First-principles data

Calculations on Zr4Ni3Rh (space group Pmm2) with r2SCAN meta-GGA yield a single-crystal elastic constant C11 of 186 GPa, a single-crystal elastic constant C12 of 138 GPa, a single-crystal elastic constant C13 of 112 GPa, a single-crystal elastic constant C22 of 207 GPa, a single-crystal elastic constant C23 of 136 GPa and a single-crystal elastic constant C33 of 209 GPa. With r2SCAN meta-GGA, we obtain for Mg4Ir2SnSi (space group P-6m2) a single-crystal elastic constant C11 of 226 GPa, a single-crystal elastic constant C12 of 125 GPa, a single-crystal elastic constant C13 of 48.2 GPa, a single-crystal elastic constant C33 of 146 GPa and a single-crystal elastic constant C44 of 56.7 GPa. With r2SCAN meta-GGA, we obtain for Zn2Ge2As3P (space group C2) a single-crystal elastic constant C46 of 0.4 GPa. Calculations on Ca2Ir3Si5 (space group C2/c) with r2SCAN meta-GGA yield a single-crystal elastic constant C44 of 81.1 GPa, a single-crystal elastic constant C55 of 81.4 GPa, a single-crystal elastic constant C66 of 92.0 GPa, a single-crystal elastic constant C15 of 6.4 GPa, a single-crystal elastic constant C25 of -0.5 GPa and a single-crystal elastic constant C35 of -2.8 GPa. Calculations on PdGeRuO6 (space group P42nm) with r2SCAN meta-GGA yield a single-crystal elastic constant C11 of 288 GPa, a single-crystal elastic constant C12 of 224 GPa, a single-crystal elastic constant C13 of 169 GPa, a single-crystal elastic constant C33 of 539 GPa, a single-crystal elastic constant C44 of 121 GPa and a single-crystal elastic constant C66 of 222 GPa. With r2SCAN meta-GGA, we obtain for SrMgAl2Sn (space group Imm2) a single-crystal elastic constant C11 of 88.2 GPa, a single-crystal elastic constant C12 of 28.4 GPa, a single-crystal elastic constant C13 of 30.9 GPa, a single-crystal elastic constant C22 of 77.2 GPa, a single-crystal elastic constant C23 of 30.3 GPa and a single-crystal elastic constant C33 of 95.7 GPa. With r2SCAN+rVV10, we obtain for MnPdTe4 (space group C2/m) a single-crystal elastic constant C44 of 18.4 GPa, a single-crystal elastic constant C55 of 17.0 GPa, a single-crystal elastic constant C66 of 31.5 GPa, a single-crystal elastic constant C15 of -3.6 GPa, a single-crystal elastic constant C25 of -4.8 GPa and a single-crystal elastic constant C35 of -12.2 GPa. Calculations on Ni8Zn2Sn (space group C2/m) with r2SCAN meta-GGA yield a single-crystal elastic constant C46 of -0.9 GPa. Calculations on Ba4PbS5 (space group I4) with r2SCAN+rVV10 yield a single-crystal elastic constant C11 of 98.2 GPa, a single-crystal elastic constant C12 of 26.6 GPa, a single-crystal elastic constant C13 of 15.5 GPa, a single-crystal elastic constant C33 of 97.2 GPa, a single-crystal elastic constant C44 of 16.2 GPa and a single-crystal elastic constant C66 of 27.4 GPa. With r2SCAN+rVV10, we obtain for (CH6N3)(BF4) (space group R3m) a single-crystal elastic constant C11 of 60.3 GPa, a single-crystal elastic constant C12 of 37.7 GPa, a single-crystal elastic constant C13 of 7.7 GPa, a single-crystal elastic constant C33 of 18.8 GPa, a single-crystal elastic constant C44 of 4.9 GPa and a single-crystal elastic constant C14 of -3.6 GPa. Calculations on Cs3Bi2 (space group C2/c) with r2SCAN+rVV10 yield a single-crystal elastic constant C44 of 6.2 GPa, a single-crystal elastic constant C55 of 5.3 GPa, a single-crystal elastic constant C66 of 6.8 GPa, a single-crystal elastic constant C15 of -0.1 GPa, a single-crystal elastic constant C25 of 1.9 GPa and a single-crystal elastic constant C35 of 0.4 GPa. Calculations on BaPt3Al2 (space group P6/mmm) with r2SCAN meta-GGA yield a single-crystal elastic constant C11 of 198 GPa, a single-crystal elastic constant C12 of 73.6 GPa, a single-crystal elastic constant C13 of 97.8 GPa, a single-crystal elastic constant C33 of 229 GPa and a single-crystal elastic constant C44 of 62.5 GPa. With r2SCAN meta-GGA, we obtain for CeHf7O16 (space group P1) a single-crystal elastic constant C11 of 362 GPa, a single-crystal elastic constant C12 of 176 GPa, a single-crystal elastic constant C13 of 123 GPa, a single-crystal elastic constant C22 of 346 GPa, a single-crystal elastic constant C23 of 130 GPa and a single-crystal elastic constant C33 of 349 GPa. With r2SCAN meta-GGA, we obtain for alpha-Tb2S3 a single-crystal elastic constant C44 of 54.5 GPa, a single-crystal elastic constant C55 of 46.7 GPa and a single-crystal elastic constant C66 of 43.6 GPa. Calculations on Co2Mn3Cr(PO4)6 (space group P1) with r2SCAN+U yield a single-crystal elastic constant C24 of -6.2 GPa, a single-crystal elastic constant C25 of -6.4 GPa, a single-crystal elastic constant C26 of 19.4 GPa, a single-crystal elastic constant C34 of -9.5 GPa, a single-crystal elastic constant C35 of 10.4 GPa and a single-crystal elastic constant C36 of 4.5 GPa. With r2SCAN+rVV10, we obtain for Ag2CdSnTe2Se2 (space group Fmm2) a single-crystal elastic constant C44 of 13.5 GPa, a single-crystal elastic constant C55 of 17.3 GPa and a single-crystal elastic constant C66 of 6.5 GPa. With r2SCAN meta-GGA, we obtain for SrCuNb2O6F (space group I-4m2) a single-crystal elastic constant C11 of 215 GPa, a single-crystal elastic constant C12 of 114 GPa, a single-crystal elastic constant C13 of 67.0 GPa, a single-crystal elastic constant C33 of 95.8 GPa, a single-crystal elastic constant C44 of 36.8 GPa and a single-crystal elastic constant C66 of 75.3 GPa. Calculations on MnTi2Se2S2 (space group C2/m) with r2SCAN meta-GGA yield a single-crystal elastic constant C11 of 112 GPa, a single-crystal elastic constant C12 of 34.6 GPa, a single-crystal elastic constant C13 of 31.4 GPa, a single-crystal elastic constant C22 of 139 GPa, a single-crystal elastic constant C23 of 37.0 GPa and a single-crystal elastic constant C33 of 120 GPa. With r2SCAN+rVV10, we obtain for C6H8N2O2 (space group P21/c) a single-crystal elastic constant C11 of 19.7 GPa, a single-crystal elastic constant C12 of 6.9 GPa, a single-crystal elastic constant C13 of 17.0 GPa, a single-crystal elastic constant C22 of 46.4 GPa, a single-crystal elastic constant C23 of 9.2 GPa and a single-crystal elastic constant C33 of 27.3 GPa. With r2SCAN meta-GGA, we obtain for Ag2SnAsSe4 (space group P1) a single-crystal elastic constant C44 of 19.7 GPa, a single-crystal elastic constant C55 of 16.5 GPa, a single-crystal elastic constant C66 of 24.0 GPa, a single-crystal elastic constant C14 of 7.7 GPa, a single-crystal elastic constant C15 of 1.6 GPa and a single-crystal elastic constant C16 of 7.1 GPa. Calculations on La3Cu4Al4 (space group I-43m) with r2SCAN meta-GGA yield a single-crystal elastic constant C11 of 139 GPa, a single-crystal elastic constant C12 of 44.6 GPa and a single-crystal elastic constant C44 of 22.3 GPa. Calculations on La2MgAg (space group P4/mmm) with r2SCAN meta-GGA yield a single-crystal elastic constant C11 of 72.1 GPa, a single-crystal elastic constant C12 of 15.0 GPa, a single-crystal elastic constant C13 of 37.7 GPa, a single-crystal elastic constant C33 of 53.0 GPa, a single-crystal elastic constant C44 of 30.0 GPa and a single-crystal elastic constant C66 of 7.4 GPa. With r2SCAN meta-GGA, we obtain for TiNb2Te4 (space group C2/m) a single-crystal elastic constant C46 of 7.2 GPa. Calculations on C16H14O10 (space group P-1) with r2SCAN+rVV10 yield a single-crystal elastic constant C11 of 29.3 GPa, a single-crystal elastic constant C12 of 17.4 GPa, a single-crystal elastic constant C13 of 21.9 GPa, a single-crystal elastic constant C22 of 18.1 GPa, a single-crystal elastic constant C23 of 12.2 GPa and a single-crystal elastic constant C33 of 82.8 GPa.